Calculations on FrK2F3 (P-3m1) (+2.4% uniaxial strain along [0001]) with DD-RSH-CAM (remark: doubtful: the differences between the cells may be largely numerical noise or rounding) yield a computed electronic band gap of 10.83 eV.
Calculations on Y2CuAu (Fm-3m) with PET-OMat-S (machine-learned potential) yield a mean atomic volume of 22.2 Å^3/atom.
Calculations on NbRh3In2 (P4/mmm) with SevenNet-0 (machine-learned potential) (remark: doubtful: it relaxed to a cell whose proportions differ from the given one's by over 8%) yield a bulk modulus K of 152 GPa.
Calculations on Mg4ZnO5 (I4/m) (+1% biaxial strain in the (100) plane) with DFT (PBEsol) yield a mean atomic volume of 9.5 Å^3/atom.
Calculations on CaRhSi (P4/nmm) with SevenNet-0 (machine-learned potential) (remark: without LO-TO splitting) yield a highest optical phonon frequency at Γ of 318 cm^-1.
With HSE06 hybrid DFT, we obtain for Pb3SrNb2O9 (P-3m1) (on the lattice of Ba3SrNb2O9) a computed electronic band gap of 3.81 eV.
With DFT (PBEsol), we obtain for Cs3RbAu2P2 (Pm) a computed electronic band gap of 0.64 eV.
Calculations on SrCu2GeSi (I4mm) with PET-OMat-S (machine-learned potential) yield a Hill shear modulus of 46.37 GPa, an E_VRH of 115.6 GPa, an elastic stiffness c11 of 148.4 GPa, an elastic stiffness c12 of 21.47 GPa, an elastic stiffness c13 of 52.93 GPa and an elastic stiffness c33 of 132.3 GPa.
With DFT-LDA, we obtain for Pb6GeSn5 (P3m1) a DOS within ~0.4 eV of E_F of 0.287 states/eV per atom.
With PBEsol+DMFT, we obtain for Mg2RuGa3 (R-3m) (-2% biaxial strain in the (0001) plane) a computed electronic band gap of 0.00 eV.
With HSE06 hybrid DFT, we obtain for PdSi2 (Fm-3m) (remark: doubtful: it includes the strain energy of another functional's geometry) an E_form of -0.22 eV/atom.
With MS-PBEl, we obtain for Ag3Si2 (R-3m) a DOS within ~0.2 eV of E_F of 0.287 states/eV per atom.
Calculations on Ba2BeN2 (I4/mmm) (+0.75% uniaxial strain along [100]) with PBEsol+D3(BJ) yield a lowest Γ-point phonon frequency excluding acoustic modes (imaginary reported as negative) of 57.46 cm^-1.
With PET-OMAD-S (machine-learned potential), we obtain for lanthanum dititanate (La2Ti2O7) (C2/m) (remark: doubtful: it relaxed to a cell whose proportions differ from the given one's by over 8%) a lowest Γ-point phonon frequency excluding acoustic modes (imaginary reported as negative) of 84.45 cm^-1.
Calculations on BeCd2Te3 (P3m1) (-2.4% biaxial strain in the (0001) plane) with SevenNet-0+D3(BJ) (machine-learned potential) yield a mean atomic volume of 29.0 Å^3/atom.
With r2SCAN meta-GGA, we obtain for corundum-type In2O3 (R-3c) (+1.5% biaxial strain in the (11-20) plane, other dimensions held) a computed electronic band gap of 1.60 eV. As measured, unstrained In2O3 (corundum type, R-3c) has a band gap of 3.0 eV (approximate).
With DFT-LDA, we obtain for SbSO (I4/mmm) a lowest Γ-point phonon frequency excluding acoustic modes (imaginary reported as negative) of 50.93 cm^-1.
Calculations on Au3PSe4 (Pmn21) with GW (G₀W₀@r²SCAN) yield a computed lowest direct band-gap energy E_dir of 1.140 eV.
With DD-r²SCANH, we obtain for potassium lutetium sulfide (KLuS2) (R-3m) a computed lowest direct band-gap energy E_dir of 4.904 eV.
Calculations on Pb3SnSe3Te (R3m) with MACE-MPA-0 (machine-learned potential) yield a mean atomic volume of 30.8 Å^3/atom.
With PET-MAD-S 1.6 (machine-learned potential), we obtain for Cd2Hg2Se3Te (Pm) a Hill shear modulus of 13.17 GPa, an E_VRH of 35.94 GPa, a Voigt-Reuss-Hill Poisson ratio ν_VRH of 0.365, a longitudinal acoustic velocity (polycrystalline average) of 3.041 km/s, a transverse sound velocity v_t of the polycrystalline aggregate of 1.404 km/s and a Debye temperature Θ_D from the average sound velocity of 150.2 K.
With DFT-LDA, we obtain for Mo2SSeTe2 (R3m) (+2.4% biaxial strain in the (0001) plane) an energy difference ΔE with respect to the unstrained lattice of 14.95 meV/atom and an avg. in-plane stress (+ = tension) of 4.585 GPa.
Calculations on Ti2VB2 (P4/mbm) with DFT (PBEsol) (remark: without LO-TO splitting) yield a highest optical phonon frequency at Γ of 722 cm^-1.
Calculations on SrCuGe (P63/mmc) with DFT-LDA yield an E_form of -0.44 eV/atom.
Calculations on Ga2Al5P4As3 (R3m) with DFT (PBEsol) yield a lowest Γ-point phonon frequency excluding acoustic modes (imaginary reported as negative) of 42.75 cm^-1, a direction-averaged lattice contribution to the thermal conductivity at 300 K of 28.85 W m⁻¹ K⁻¹, a κ_ph(300 K) perpendicular to the c axis of 34.58 W m⁻¹ K⁻¹, a c-axis phonon thermal conductivity κ_ph at T = 300 K of 17.40 W m⁻¹ K⁻¹ and a direction-averaged lattice contribution to the thermal conductivity at 300 K with every element isotopically pure of 29.13 W m⁻¹ K⁻¹.
Calculations on PdPb2 (I4/mcm) (on the lattice of PdIn2) with r2SCAN meta-GGA yield a lowest Γ-point phonon frequency excluding acoustic modes (imaginary reported as negative) of 65.21 cm^-1.
Calculations on MnGa (P213) with HISS yield a DOS within ~0.2 eV of E_F of 0.424 states/eV per atom, a DOS spin polarization near E_F of -42.90 % and a largest atomic spin magnetic moment of 4.352 μ_B.
With DFT-LDA, we obtain for boron monoselenide (BSe) (R-3m) a computed electronic band gap of 1.63 eV.
Calculations on L21 TaCo2Ga (-3.6% biaxial strain in the (001) plane) with HSE06 hybrid DFT yield a net magnetic moment μ of 0.50 μB per atom.
Calculations on Y2PtAg (Amm2) with r2SCAN meta-GGA yield a DOS within ~0.2 eV of E_F of 0.612 states/eV per atom and an avg. Fermi velocity v_F of 4.678 10⁵ m/s.
With HSE06+BSE, we obtain for GaSeF (R3m) (at 6 GPa) a n(589 nm) with excitonic effects of 2.491.
Calculations on Y2VBiO8 (I-4m2) with HLE16 yield an electron effective mass of 1.05 m_0.